formula & space group & system & experiment & functional & remark & result \\
\hline
C$_3$GeSi$_4$ & P$\bar{4}$3m, cubic & - & - & PBEsol & doubtful & density of states N(E) averaged over approximately E$_F$ ± 0.4 eV 0.112 states/eV per atom \\
NiAs-type chromium monotelluride & - & - & ordered moment 2.45 μB (NiAs type, for Cr) & PBE & - & density of states N(E) averaged over approximately E$_F$ ± 0.4 eV 0.658 states/eV per atom; electron spin polarization in an energy window around E$_F$ 34.89 %; largest atomic spin magnetic moment 3.319 Bohr magnetons \\
SiTiY & P4/nmm, tetragonal & - & - & PBEsol & - & density of states N(E) averaged over approximately E$_F$ ± 0.4 eV 1.081 states/eV per atom \\
cobalt aluminide (CoAl) & P2$_1$3, cubic & $\mathrm{Co_{Al}}^{0}$ center, 32-atom cell & - & r2SCAN & doubtful: the average over energy may be far from the value at the Fermi level itself, and can even change the other way & density of states N(E) averaged over approximately E$_F$ ± 0.4 eV 0.686 states/eV per atom \\
BLi$_2$Pt$_3$ & P4$_3$32, cubic & - & - & r²SCAN+rVV10 & - & density of states N(E) averaged over approximately E$_F$ ± 0.4 eV 0.355 states/eV per atom \\
fluorite-type lanthanum dihydride & - & - & - & r2SCAN & - & density of states N(E) averaged over approximately E$_F$ ± 0.4 eV 0.299 states/eV per atom \\
Al$_5$CuIr & P$\bar{6}$m2, hexagonal & $\mathrm{Au_{Al}}$ center (site 6 of 6), 10% Au & - & PBEsol & - & density of states N(E) averaged over approximately E$_F$ ± 0.4 eV 0.414 states/eV per atom \\
1T-PtSe2 & P-3m1 & - & - & LAK & - & density of states N(E) averaged over approximately E$_F$ ± 0.4 eV 0.172 states/eV per atom \\
vanadium(III) oxide chloride (VOCl) & - & ultrathin sheet & - & LDA & - & density of states N(E) averaged over approximately E$_F$ ± 0.4 eV 0.775 states/eV per atom; electron spin polarization in an energy window around E$_F$ 95.12 %; largest atomic spin magnetic moment 1.852 Bohr magnetons \\
TaNbAl6 & C2/m & neutral Al vacancy (next to 8 Al, 3 Nb and 1 Ta), 24-atom cell & - & PBE & - & density of states N(E) averaged over approximately E$_F$ ± 0.4 eV 0.386 states/eV per atom \\
Sc2ZrAs2Se2 & Pmmm & P substituting for Se (next to 2 Sc and 2 Zr), 1 in 8 & - & PBE & - & density of states N(E) averaged over approximately E$_F$ ± 0.4 eV 0.392 states/eV per atom \\
Au$_3$Bi$_2$CuIn$_2$Sn & P3m1, trigonal & - & - & revTPSS & - & density of states N(E) averaged over approximately E$_F$ ± 0.4 eV 0.397 states/eV per atom \\
hexagonal zirconium monoxide & - & - & - & WC & - & density of states N(E) averaged over approximately E$_F$ ± 0.4 eV 0.101 states/eV per atom \\
CoNiSi$_4$ & P$\bar{1}$, triclinic & - & - & r2SCAN & - & density of states N(E) averaged over approximately E$_F$ ± 0.4 eV 0.168 states/eV per atom \\
CN$_5$Ta$_2$W$_4$ & Cm, monoclinic & $\mathrm{O_{N}}$ center (site 2 of 5), 20% O & - & LDA & - & density of states N(E) averaged over approximately E$_F$ ± 0.4 eV 0.339 states/eV per atom \\
Se$_4$SnZr & P2/m, monoclinic & $\mathrm{In_{Sn}}$ center, 1 in 4 & - & r2SCAN & doubtful & density of states N(E) averaged over approximately E$_F$ ± 0.4 eV 0.235 states/eV per atom \\
PtSe$_4$Ti & P$\bar{3}$m1, trigonal & $\mathrm{V_{Se}}^{0}$ center (next to 3 Pt), 24-atom cell & - & SCAN & - & density of states N(E) averaged over approximately E$_F$ ± 0.4 eV 0.317 states/eV per atom \\
CNTi$_2$ & R$\bar{3}$m, rhombohedral & $\mathrm{N_{C}}^{0}$ center, 28-atom cell & - & rSCAN & - & density of states N(E) averaged over approximately E$_F$ ± 0.4 eV 0.324 states/eV per atom \\
Al$_3$Cu$_2$ & P$\bar{1}$, triclinic & $\mathrm{Al_{Cu}}^{0}$ center, 35-atom cell & - & r2SCAN & - & density of states N(E) averaged over approximately E$_F$ ± 0.4 eV 0.287 states/eV per atom \\
Hf$_2$Se$_6$Ti & P$\bar{3}$m1, trigonal & $\mathrm{Sc_{Ti}}$ center, 1 in 4 & - & PBE & - & density of states N(E) averaged over approximately E$_F$ ± 0.4 eV 0.147 states/eV per atom \\
titanium mononitride (TiN) & - & $\mathrm{H_{i}}^{0}$ center, 32-atom cell & - & PBE & - & density of states N(E) averaged over approximately E$_F$ ± 0.4 eV 0.401 states/eV per atom \\
Co$_3$FeS$_8$ & R$\bar{3}$, rhombohedral & $\mathrm{P_{S}}$ center (next to 3 Co and 1 S), 1 in 16 & - & PBE & - & density of states N(E) averaged over approximately E$_F$ ± 0.4 eV 0.435 states/eV per atom; electron spin polarization in an energy window around E$_F$ 55.33 %; total magnetization of the cell 4.954 Bohr magnetons; largest atomic spin magnetic moment 0.829 Bohr magnetons \\
Fe$_2$PdPt & Cmmm, orthorhombic & $\mathrm{Au_{Pd}}$ center, 25% Au & - & LDA & - & density of states N(E) averaged over approximately E$_F$ ± 0.4 eV 0.794 states/eV per atom; electron spin polarization in an energy window around E$_F$ -51.16 %; total magnetization of the cell 25.63 Bohr magnetons; largest atomic spin magnetic moment 2.826 Bohr magnetons \\
ordered Ta$_{0.5}$Nb$_{0.5}$N & P$\bar{6}$, hexagonal & $\mathrm{C_{N}}$ center, 16.7% C & - & revPBE & - & density of states N(E) averaged over approximately E$_F$ ± 0.4 eV 0.132 states/eV per atom \\